Simulation summary

Al₂GaIn₂P₅ in Cm, Si_P center (site 3 of 5), 1 of 15 replaced
functional: LDA
computed widest band gap in the vicinity of the Fermi level: 1.083 eV
computed E_gap (HOMO-LUMO): 0.000 eV

wurtzite indium monophosphide(101̄0) slab in P6₃mc, 7.3 Å thick
functional: HSE06@PBE
ionization potential (IP): 5.6 eV
experiment: InP (F-43m): ionisation energy 5.7 eV (photoemission threshold)

NaCl-type yttrium monoarsenide, Liᵢ (q = 0) center, 32-atom supercell, Y-rich conditions
functional: SevenNet-0 (machine-learned potential)
E_form: 0.3 eV

LaBC in I4mm, Va_C (q = 0) center, 24-atom cell, chemical potentials of the pure elements
functional: r2SCAN+D4
E_form: 1.1 eV

Zr3Co2Ni2Si5 in Pmm2, Ru substituting for Co (next to 6 Si and 2 Zr), 1 in 4
functional: PBE
cell parameter a: 4.058 Å
lattice parameter b: 4.074 Å
lattice parameter c: 11.60 Å
mean distance between the dopant and its 8 nearest neighbours: 2.591 Å
relative change in volume per atom: 1.510 %

B3 aluminum monophosphide(110) slab, 5.8 Å thick
functional: HSEsol
ionization potential (IP): 6.1 eV

Mg2Ag4SiGeTe8 in C2
functional: HSE06
computed energy gap: 1.1 eV

Al₅P₂As₃ in R3m
functional: PBEsol0
computed widest band gap in the vicinity of the Fermi level: 2.624 eV
computed E_gap (HOMO-LUMO): 2.624 eV

PdPtSi₂(001) slab in P2₁/m, 18.2 Å thick
functional: PBE
N(E) within ~0.2 eV of EF: 0.359 states/eV per atom

CuSr₂O₂Br₂(100) slab in I4/mmm, 4.0 Å thick
functional: LDA
vacuum work function: 5.3 eV

RbAgTiO3 in C2/c
functional: PBEsol
formation energy from the elements: -2.0 eV per atom

Ni₃Co₃Fe₂ in Fmmm
functional: PBEsol
cell parameter a: 6.934 Å
lattice parameter b: 6.974 Å
lattice parameter c: 7.004 Å

HgMgTe₂(112̄0) slab in R3m, 4.6 Å thick
functional: PBEsol
surface formation energy: 0.2 J/m²

dipotassium hexachlorotungstate in Fm3̄m
functional: r2SCAN
computed energy gap: 0.0 eV

MnP-type nickel monosilicide, Ga_Si center, 6.25% Ga doping, -0.5% biaxial strain in the (001) plane
functional: PBEsol
cell parameter a: 5.113 Å
lattice parameter b: 3.299 Å
lattice parameter c: 5.603 Å
mean distance between the dopant and its 8 nearest neighbours: 2.463 Å
relative change in volume per atom: 0.494 %

Sn₃TiS₄Te₃Se in Cm
functional: PBEsol
remark: doubtful
volume per atom: 27 Å^3/atom

TaSnSe4 in P2/m, sheet, 3 layers
functional: r2SCAN
computed energy gap: 0.0 eV

hcp titanium(112̄0) slab, 4.3 Å thick
functional: PBE
vacuum work function: 3.4 eV
experiment: Ti (hcp, P63/mmc): work function 4.33 eV

NbSeTe in Cm
functional: PBEsol
N(E) within ~0.4 eV of EF: 0.423 states/eV per atom

HfSTe in P3m1, S_Te (q = 0) center, 27-atom cell, chemical potentials of the pure elements
functional: PET-MAD-S 1.6 (machine-learned potential)
remark: doubtful: it includes the strain energy of another functional's geometry
E_form: -1.5 eV

TiAsCl in P3m1, sheet, 3 layers
functional: PBE+D3(BJ)
⟨dNN⟩: 2.504 Å
vertical distance between the top and bottom atoms: 14.97 Å
average spacing between adjacent layers: 5.950 Å

ScInN2 in R-3m, Al substituting for Sc, 1 in 7
functional: PBE
cell parameter a: 3.262 Å
lattice parameter c: 15.74 Å
mean distance between the dopant and its 6 nearest neighbours: 2.162 Å
relative change in volume per atom: -1.601 %

Ni₃CoSi₈ in Pmmm, As_Si center (next to 2 Co, 2 Ni and 6 Si), As doping level: 12.5%
functional: PBEsol
N(E) within ~0.4 eV of EF: 0.283 states/eV per atom

B1 hafnium(III) nitride(001) slab, 9.0 Å thick
functional: r2SCAN
vacuum work function: 2.2 eV
experiment: HfN (Fm-3m): work function 3.7 eV